First-principles data

According to DFT (LDA), Mg$_4$VN$_4$ (P-43m) (-2.4% biaxial strain in the (001) plane) has a DOS near E$_F$ (about ±0.2 eV) of 0.324 states/eV per atom, a spin polarization around the Fermi energy of 99.70 % and a max. atomic spin moment m$_s$ of 1.105 μB.

According to LDA (VWN), Fe$_3$Co (P4/mmm) has a DOS near E$_F$ (about ±0.2 eV) of 0.643 states/eV per atom, a mean Fermi velocity ⟨v$_F$⟩ of 3.520 10⁵ m/s, a spin polarization around the Fermi energy of -4.02 % and a max. atomic spin moment m$_s$ of 2.574 μB.

According to PBE+D3(BJ), NbReSe4 (P-6m2) has a DOS near E$_F$ (about ±0.2 eV) of 0.752 states/eV per atom.

According to WC, W$_3$Ta (P2/m) has a DOS near E$_F$ (about ±0.2 eV) of 0.358 states/eV per atom and a mean Fermi velocity ⟨v$_F$⟩ of 7.549 10⁵ m/s.

According to optB88-vdW, H-phase Ti$_2$CS has a DOS near E$_F$ (about ±0.2 eV) of 0.277 states/eV per atom.

According to SCAN, HfZrSiN$_3$ (P3m1) has a DOS near E$_F$ (about ±0.2 eV) of 0.328 states/eV per atom.

At the DFT-PBEsol level, Mo3Ru3P2 (Pm) shows a DOS near E$_F$ (about ±0.2 eV) of 0.736 states/eV per atom.

According to DFT (LDA), ZrHf$_2$C$_2$N (P3m1) has a DOS near E$_F$ (about ±0.2 eV) of 0.170 states/eV per atom.

At the revPBE level, NiCuAl$_2$ (P4/mmm) (+1% biaxial strain in the (100) plane) shows a DOS near E$_F$ (about ±0.2 eV) of 0.223 states/eV per atom and a mean Fermi velocity ⟨v$_F$⟩ of 9.188 10⁵ m/s.

At the r²SCAN+rVV10 level, InCuF$_2$Cl$_2$ (P4mm) shows a DOS near E$_F$ (about ±0.2 eV) of 0.201 states/eV per atom.

According to WC, Sr$_2$ZrRuO$_6$ (C2/m) has a DOS near E$_F$ (about ±0.2 eV) of 0.273 states/eV per atom, a spin polarization around the Fermi energy of -96.99 % and a max. atomic spin moment m$_s$ of 1.345 μB.

According to DFT (LDA), Ag$_4$CuAl$_5$ (P-6m2) (-2.25% uniaxial strain along [0001]) has a DOS near E$_F$ (about ±0.2 eV) of 0.274 states/eV per atom.